Simulation summary

* polar orthorhombic (Pca21) Hf0.5Zr0.5O2 with Nb on 12.5% of the cation sites and N on 6.25% of the anion sites, stress-free, one quasi-random Hf14Zr14Nb4O60N4 cell, uniform polarization reversal with oxygen crossing the cation planes, through Pbcm: PBEsol (remark: not checked against measurements) transition-state energy for polarization switching, relative to the initial polar state 132.1 meV per formula unit, energy difference between the reversed and initial states at fixed dopant positions 6.4 meV per formula unit, spontaneous polarisation along c, taken as half the switched charge 66.3 μC cm⁻²
* polar orthorhombic (Pca21) ZrO2 with Ca on 3.12% of the cation sites and compensating vacancies on 1.56% of the O sites, (001) thin film, -1% epitaxial strain, one Zr31CaO63 SQS supercell, lowest unconstrained path found for ferroelectric switching of 32 f.u.: r2SCAN (remark: not checked against measurements) transition-state energy for polarization switching, relative to the initial polar state 27.8 meV per formula unit